LiAgCl2 in R-3m (+0.8% uniaxial strain along [1-100]) was studied in GGA-PBEsol, where its lowest optical phonon at the zone centre (negative if imaginary) equals 80.26 cm⁻¹.
ordered Si0.5Ge0.5 in I-4m2, no. 119 was studied in GGA-PBE, where its lowest optical phonon at the zone centre (negative if imaginary) equals 72.92 cm⁻¹.
cadmium metaarsenate in P-31m, no. 162 (biaxial ε∥ = -1.5%, (0001) plane) was studied in GGA-PBEsol, where its lowest optical phonon at the zone centre (negative if imaginary) equals 134.4 cm⁻¹, its mean electronic relative permittivity equals 4.072, its long-wavelength refractive index (mean over directions) equals 2.018 and its birefringence (extraordinary less ordinary index) equals -0.140.
Within PET-MAD-S 1.6 (machine-learned potential), ZrTa2 in I4/mmm, no. 139 is found to have a lowest optical phonon at the zone centre (negative if imaginary) of 122.0 cm⁻¹.
AlB2-type hafnium diboride (under uniaxial strain of -1.6% in the [0001] direction) was studied in MACE-MPA-0 (machine-learned potential), where its lowest optical phonon at the zone centre (negative if imaginary) equals 377.5 cm⁻¹.
Within PET-MAD-S 1.6 (machine-learned potential), a two-dimensional (2D) nanosheet of SnPtSe4 is found to have a lowest optical phonon at the zone centre (negative if imaginary) of 77.59 cm⁻¹.
AgCu2Co2 in R3m, no. 160 was studied in PET-OMat-S (machine-learned potential), where its lowest optical phonon at the zone centre (negative if imaginary) equals 54.29 cm⁻¹.
Ba2PbSnH8 in P4mm was studied in PET-MAD-S 1.6+D3(BJ) (machine-learned potential), where its lowest optical phonon at the zone centre (negative if imaginary) equals -773.4 cm⁻¹.